Computed values

1. HfTaSi (I4/mmm): r2SCAN meta-GGA density 12.11 g/cm^3, energy above the lowest-energy combination of other phases 41 meV/atom, cohesive energy per atom 7.03 eV/atom, density of states at the Fermi energy 0.38 per eV per atom
2. La4CoCu3 (Pmm2): r2SCAN+rVV10 density 7.04 g/cm^3, energy above the lowest-energy combination of other phases 56 meV/atom, cohesive energy per atom 4.36 eV/atom, density of states at the Fermi energy 0.77 per eV per atom